Computed values

According to a fit to the RPA's screening (on r2SCAN's bands), RbNaI2 (space group R-3m) has an inverse range of the dielectric screening of 1.13 Å⁻¹.
At the a fit to the RPA's screening (on r2SCAN's bands) level, Zn2SeCl2 (space group I-4m2) shows an inverse range of the dielectric screening of 1.24 Å⁻¹.
At the a fit to the RPA's screening (on r2SCAN's bands) level, monoclinic Zr<sub>2</sub>HS<sub>3</sub>Br<sub>3</sub> (space group Cm, #8) shows an inverse range of the dielectric screening of 1.22 Å⁻¹.
According to a fit to the RPA's screening (on r2SCAN's bands), rhombohedral potassium sodium niobate (KNaNb<sub>2</sub>O<sub>6</sub>) (space group R3, #146) has an inverse range of the dielectric screening of 1.37 Å⁻¹.
At the a fit to the RPA's screening (on r2SCAN's bands) level, orthorhombic Rb<sub>2</sub>H<sub>2</sub>TeSe (space group Pmc2<sub>1</sub>, #26) shows an inverse range of the dielectric screening of 1.14 Å⁻¹.
According to a fit to the RPA's screening (on r2SCAN's bands), hexagonal antimony arsenide (SbAs) (space group P6<sub>3</sub>mc, #186) has an inverse range of the dielectric screening of 1.09 Å⁻¹.
According to a fit to the RPA's screening (on r2SCAN's bands), γ′-GaSe (space group R-3m) has an inverse range of the dielectric screening of 1.20 Å⁻¹.
According to a fit to the RPA's screening (on r2SCAN's bands), SiCH2Br2 (space group Ama2) has an inverse range of the dielectric screening of 1.22 Å⁻¹.
According to a fit to the RPA's screening (on r2SCAN's bands), monoclinic magnesium indium selenide (MgIn<sub>2</sub>Se<sub>4</sub>) (space group P2<sub>1</sub>/m, #11) has an inverse range of the dielectric screening of 1.17 Å⁻¹.
According to a fit to the RPA's screening (on r2SCAN's bands), trigonal SrCa<sub>2</sub>N<sub>2</sub> (space group P-3m1, #164) has an inverse range of the dielectric screening of 1.30 Å⁻¹.
At the a fit to the RPA's screening (on r2SCAN's bands) level, orthorhombic bismuth oxysulfide (Bi<sub>2</sub>O<sub>2</sub>S) (space group Pnnm, #58) shows an inverse range of the dielectric screening of 1.29 Å⁻¹.
At the a fit to the RPA's screening (on r2SCAN's bands) level, orthorhombic Li<sub>2</sub>MgH<sub>4</sub> (space group Imma, #74) shows an inverse range of the dielectric screening of 1.15 Å⁻¹.
At the a fit to the RPA's screening (on r2SCAN's bands) level, trigonal HgTaO<sub>3</sub> (space group P-31m, #162) shows an inverse range of the dielectric screening of 1.22 Å⁻¹.
At the a fit to the RPA's screening (on r2SCAN's bands) level, BaSrTi2O6 (space group R3m) shows an inverse range of the dielectric screening of 1.44 Å⁻¹.
According to a fit to the RPA's screening (on r2SCAN's bands), cubic Ba<sub>2</sub>Sr<sub>2</sub>Ti<sub>3</sub>GeO<sub>12</sub> (space group Pn-3m, #224) has an inverse range of the dielectric screening of 1.44 Å⁻¹.
At the a fit to the RPA's screening (on r2SCAN's bands) level, RbCd2SbBr2 (space group P-4m2) shows an inverse range of the dielectric screening of 1.10 Å⁻¹.
At the a fit to the RPA's screening (on r2SCAN's bands) level, zinc-blende BP (space group F-43m) shows an inverse range of the dielectric screening of 1.41 Å⁻¹.
According to a fit to the RPA's screening (on r2SCAN's bands), rosiaite-type calcium metaantimonate has an inverse range of the dielectric screening of 1.43 Å⁻¹.
According to a fit to the RPA's screening (on r2SCAN's bands), Na5PS4Cl2 (space group Amm2) has an inverse range of the dielectric screening of 1.19 Å⁻¹.
At the a fit to the RPA's screening (on r2SCAN's bands) level, rhombohedral BaZr<sub>2</sub>SnO<sub>6</sub> (space group R3m, #160) shows an inverse range of the dielectric screening of 1.39 Å⁻¹.
According to a fit to the RPA's screening (on r2SCAN's bands), tetragonal LiAgBr<sub>2</sub> (space group I-42d, #122) has an inverse range of the dielectric screening of 1.20 Å⁻¹.
At the a fit to the RPA's screening (on r2SCAN's bands) level, alpha-mercuric iodide (space group P4<sub>2</sub>/nmc, #137) shows an inverse range of the dielectric screening of 1.13 Å⁻¹.
According to a fit to the RPA's screening (on r2SCAN's bands), monoclinic Ga<sub>2</sub>SnI<sub>4</sub> (space group C2/m, #12) has an inverse range of the dielectric screening of 1.10 Å⁻¹.
According to a fit to the RPA's screening (on r2SCAN's bands), orthorhombic NaH<sub>2</sub>S(SeH) (space group Pmc2<sub>1</sub>, #26) has an inverse range of the dielectric screening of 1.12 Å⁻¹.